Calculated properties

crystal & system & theory & Al-Br distance (bond that the reaction forms) [Å] & Al-Br Mayer bond order (bond that the reaction forms) \\
\hline
product complex (PC) for the ligand exchange WBr₅(g) + AlH(CH₃)₂(g) → WHBr₄(g) + Al(CH₃)₂Br(g) & S = 1/2 & ωB97X-D3(BJ) & 2.45 & 0.59 \\